Calculations on Ba4SrZr5O15 in Cmmm (+1.5% equibiaxial strain in (001)) with rigid-ion Morse (force field) yield an energy relative to the unstrained cell of 8.302 meV/atom and a mean in-plane stress, positive in tension of 5.788 GPa.

Calculations on ZrSn3O8 in P2 with PBE yield a mean distance from the Sn site to its first shell of neighbours of 2.167 Å.

Calculations on SnGeSi2O8 in Cmmm (10 GPa) with HSE06@PBE yield a calculated smallest direct gap of 4.998 eV.

Calculations on CoAgNi in P3m1 (under uniaxial strain of -1.5% in the [0001] direction) with PBEsol (remark: doubtful) yield a net moment of 0.0 μB per atom.